| Compound | Case | Method | ²⁷Al C_Q [MHz] | N↑ − N↓ in the atom's Voronoi cell [electrons] |
|---|---|---|---|---|
| corundum (alumina) | Al-site As, charge -1, spin 1/2, about C3 symmetry, nucleus: Al with 6 O at 1.85 to 1.99 Å, 4.63 Å from the atom with the most spin, mean of 3 alike | PBEsol on HSE06 geometries | 2.40 | 0.002 |